DFT results

Mo(HI)(NH)I$_3$(ads) on β-Mo$_2$N(001) (Mo/N-term.) by rev-vdW-DF2 (remark: the program warned about an electronic state; some starts fell apart, so it may be short-lived) → net atoms-in-molecules (AIM) charge of the adsorbate -1.16 e, ΔΦ upon adsorption (1 adsorbate per 1.08 nm²) -0.40 eV, largest harmonic frequency of the adsorbed species 3360 cm^-1
H2Se adsorbed on Si(100)-(2×1), with one H on each dimer atom, coverage 0.85 per nm², intact by r²SCAN+rVV10 → net QTAIM charge of the adsorbate 0.00 e, adsorption-induced vacuum level shift 0.04 eV
Hf/N-terminated HfN(100) with adsorbed Hf(HI)(NH) by rev-vdW-DF2 (remark: the program warned about an electronic state; some starts fell apart, so it may be short-lived) → net atoms-in-molecules (AIM) charge of the adsorbate -0.53 e, ΔΦ upon adsorption (1 adsorbate per 1.03 nm²) 0.90 eV, largest harmonic frequency of the adsorbed species 3437 cm^-1
TiCl4 adsorbed on hydroxylated anatase TiO2(001), with 4.7 terminal OH per nm², coverage 0.78 per nm², intact by r²SCAN+rVV10 (remark: the real surface's reconstruction is left out; a bond of the surface opens) → net QTAIM charge of the adsorbate -0.33 e, adsorption-induced vacuum level shift -0.02 eV
Al/Co-terminated CoAl(110) with adsorbed CH$_3$N(CH$_3$)CH$_2$CN(CH)CH$_3$ by rev-vdW-DF2 → net atoms-in-molecules (AIM) charge of the adsorbate -0.61 e, ΔΦ upon adsorption (1 adsorbate per 0.91 nm²) -1.89 eV, largest harmonic frequency of the adsorbed species 3057 cm^-1
AlEt3 adsorbed on Ru(0001), with a quarter layer of O in hcp hollows (2×2), molecularly adsorbed at 0.99 per nm² by r²SCAN+rVV10 → net QTAIM charge of the adsorbate 0.26 e, work function change upon adsorption -0.59 eV
SiCH2CHCH2 on δ-Ni2Si(100), Ni-terminated, in the b < a < c axis setting by rev-vdW-DF2 → net atoms-in-molecules (AIM) charge of the adsorbate 0.24 e, ΔΦ upon adsorption (1 adsorbate per 1.05 nm²) -0.52 eV, largest harmonic frequency of the adsorbed species 3111 cm^-1
Al(CH3)Cl adsorbed on Mo(110) by rev-vdW-DF2 (remark: a pose with a barely broken bond is lower; some starts fell apart, so it may be short-lived) → net atoms-in-molecules (AIM) charge of the adsorbate 0.10 e, ΔΦ upon adsorption (1 adsorbate per 1.12 nm²) 0.26 eV, largest harmonic frequency of the adsorbed species 3012 cm^-1